[DFT (PBEsol)] Mg3ZnO4 (Pm-3m), neutral O vacancy (next to 4 Mg and 2 Zn), 32-atom cell, from the pure elements: energy of formation = 5.61 eV
[DFT (PBE)] Ba₂ZrSnO₆ (#87), neutral Ba vacancy, 30-atom supercell, referenced to the pure elements: energy of formation = 8.60 eV
[MACE-MPA-0 (machine-learned potential)] MoSiC₂ (#160), neutral Mo interstitial, 28-atom supercell, referenced to the pure elements: energy of formation = 1.91 eV
[rev-vdW-DF2] ordered MoSe₀.₂₅Te₁.₇₅ (#156), neutral antisite Mo on the Te sublattice (site 5 of 7), 36-atom supercell, referenced to the pure elements: energy of formation = 3.94 eV
[DFT-LDA] LiRuGa4 (P4/mmm), neutral Ga vacancy, 24-atom cell, from the pure elements (remark: doubtful: it includes the strain energy of another functional's geometry): energy of formation = 1.49 eV
[revPBE] ordered In₀.₂Al₀.₈P₀.₆As₀.₄ (#8), neutral P vacancy (next to 3 Al and 1 In), 30-atom supercell, referenced to the pure elements (remark: doubtful: it includes the strain energy of another functional's geometry): energy of formation = 3.45 eV
[r2SCAN meta-GGA] rock-salt indium phosphide, neutral In vacancy, 32-atom cell, In-rich growth conditions: energy of formation = 2.31 eV
[r2SCAN meta-GGA] ordered Pt₂Ge₀.₅Si₀.₅ (#65), neutral antisite Si on the Ge sublattice, 24-atom supercell, referenced to the pure elements: energy of formation = -1.04 eV
[r2SCAN meta-GGA] Ni₃IrSi₄ (#6), neutral antisite Ir on the Ni sublattice (site 2 of 3), 32-atom supercell, referenced to the pure elements (remark: doubtful: it includes the strain energy of another functional's geometry): energy of formation = -0.47 eV
[PBE+D3(BJ)] TaWS4 (P-6m2), neutral F interstitial, 24-atom cell, from the pure elements: energy of formation = -0.31 eV
[PBE+D3(BJ)] BiTeCl (bismuth tellurochloride) (#186), neutral Li interstitial, -1% biaxial epitaxial strain on (0001) (ordered-phase indexing), 24-atom simulation cell, elemental phases as reference: energy of formation = -0.98 eV
[MACE-MPA-0 (machine-learned potential)] Mg₄CdZnO₆ (#10), neutral O vacancy (site 2 of 4), 24-atom supercell, referenced to the pure elements: energy of formation = 4.66 eV